Simulation summary

HSE06 hybrid DFT predicts that a neutral F interstitial (F_i) in tetragonal Ba2F2BrI (space group P4mm) (simulation box of 24 atoms) has a theoretical widest gap in the density of states around EF of 4.275 eV and a theoretical ε(lowest unoccupied) − ε(highest occupied) of 0.000 eV. HSE06 hybrid DFT gives a Co-on-Fe substitution (Co_Fe) (4-fold site) in beta-H3Fe2O3Cl (on 1 of 8 sublattice sites) (remark: doubtful) a theoretical widest gap in the density of states around EF of 2.927 eV. r2SCAN0 gives triclinic Al3Ga5N4P4 (space group P1) a theoretical band-gap energy of 2.10 eV. DFT (PBEsol) gives Ti2V4MoWSi4 (space group Cm) a DOS near EF (about ±0.4 eV) of 0.723 states/eV per atom, a VRH shear modulus G of 59.24 GPa, a modulus of elasticity (Hill average) of 161.1 GPa, a highest Gamma-point phonon wavenumber of the calculated cell of 401.4 cm-1, a mixing energy relative to TiV2WSi2 and TiV2MoSi2 in the Amm2 structure of 0.139 meV per atom and a ν (Hill average) of 0.360.